Simulation summary

SrAuZn (Pnma) by GGA-PBEsol → electronic DOS in a window of about ±0.4 eV centered on the Fermi energy 0.569 states/eV per atom, arithmetic mean of the Voigt and Reuss shear moduli 19.74 GPa, Young's modulus (Voigt–Reuss–Hill average) 52.99 GPa, highest Γ-point phonon frequency of the simulation cell 156.8 cm^-1, VRH Poisson's ratio 0.342, longitudinal sound velocity v_l (polycrystalline) 3.116 km/s